Compound	Space group	System	Theory	Remark	Result
AgSc2AlO5	P3m1	-	r²SCAN	-	mh* (harmonic average over directions) 1.629 m_e
InAlAu2O4	R-3m, #166	-	HISS	-	theoretical lowest direct bandgap 3.276 eV
TiSeTe	P2_1/m, #11	-	HSE03	-	theoretical band-gap energy 0.00 eV
Bi2TeO6	Aea2, #41	-	mBJ	-	CBM effective mass 0.58 m_e
YScO3	Pnma	+1% uniaxial strain along [100]	GGA-PBEsol	-	median of the energy distribution of optical transitions 8.114 eV; strain-induced change in total energy 0.918 meV atom⁻¹; applied uniaxial stress (σ > 0 for tension) 2.576 GPa
ZnMg2HgTe4	Pmm2, #25	-	MS1	-	cell volume per atom 32.7 Å³/atom
La2C2As4ClF	Pm, #6	-	r²SCAN	-	mh* (harmonic average over directions) 0.503 m_e
Sn4H8N2S2	C2/c, #15	+2% biaxial strain in the (001) plane	optB88-vdW	-	theoretical band-gap energy 1.63 eV
ScPtCuGa	F-43m	-	GGA-PBEsol	-	ΔEf -0.71 eV/atom
GaB5P6	P3m1	-1.5% biaxial strain in the (10-10) plane	GFN1-xTB (tight binding)	-	strain-induced change in total energy 6.358 meV atom⁻¹; mean in-plane stress (negative in compression) -5.263 GPa
Ge3SiC6	R3m	-	HSE	doubtful: it includes the strain energy of another functional's geometry	ΔEf 0.87 eV/atom
zinc dioxide	Pa-3, #205	-1.5% uniaxial strain along [111]	GGA-PBEsol	-	cell volume per atom 9.6 Å³/atom
PtCu2Al	P4/mmm	-	GGA-PBEsol	-	D(E) averaged from about 0.2 eV below to about 0.2 eV above EF 0.401 states/eV per atom; average Fermi velocity 6.401 10⁵ m/s; polycrystalline shear modulus in the Voigt-Reuss-Hill approximation 65.18 GPa; VRH Young's modulus 174.9 GPa; elastic constant C11 241.5 GPa; elastic constant C12 179.4 GPa
BiCuRb5P	R3m, #160	-	HSE	-	theoretical lowest direct bandgap 1.120 eV
Cd3HgS3Te	P3m1, #156	-	MACE-MPA-0 (machine-learned potential)	-	cell volume per atom 29.0 Å³/atom
Sn2Sr	C2/m, #12	-	GGA-PBEsol	-	ΔEf -0.55 eV/atom